Ta2NbWB4 in Amm2; r²SCAN; plasma energy ħω_p 5.31 eV; Fermi velocity vF (rms) 6.60 ×10⁵ m/s; ρλ 11.9 ×10⁻¹⁶ Ω m²; ωp,min 4.64 eV; Drude plasma energy (maximum over directions) 5.84 eV; resistivity scaling figure of merit ρλ for the best axis 9.92 ×10⁻¹⁶ Ω m²
Ga₂Zn₃La₃ in Cmcm, orthorhombic; r²SCAN; plasma energy ħω_p 2.38 eV; Fermi velocity vF (rms) 2.91 ×10⁵ m/s; ρλ 27.3 ×10⁻¹⁶ Ω m²; ωp,min 2.18 eV; Drude plasma energy (maximum over directions) 2.66 eV; resistivity scaling figure of merit ρλ for the best axis 24.8 ×10⁻¹⁶ Ω m²
Cu₄RhNi in P4/mmm, tetragonal; r²SCAN; plasma energy ħω_p 6.02 eV; Fermi velocity vF (rms) 5.14 ×10⁵ m/s; ρλ 7.75 ×10⁻¹⁶ Ω m²; ωp,min 5.22 eV; Drude plasma energy (maximum over directions) 6.39 eV; resistivity scaling figure of merit ρλ for the best axis 6.67 ×10⁻¹⁶ Ω m²
GaYSi in Imma, orthorhombic; r²SCAN; plasma energy ħω_p 2.98 eV; Fermi velocity vF (rms) 6.35 ×10⁵ m/s; ρλ 37.2 ×10⁻¹⁶ Ω m²; ωp,min 2.68 eV; Drude plasma energy (maximum over directions) 3.36 eV; resistivity scaling figure of merit ρλ for the best axis 32.4 ×10⁻¹⁶ Ω m²